Q: What does DFT (r2SCAN) give for the potassium nickel arsenide K2NiAs2 (#63)?
A: The energy of formation is -0.53 eV per atom.

Task: estimate the DFT (r2SCAN) result for the potassium lanthanum titanium oxide KLaTiO4 (#129).
Answer: energy of formation -3.27 eV per atom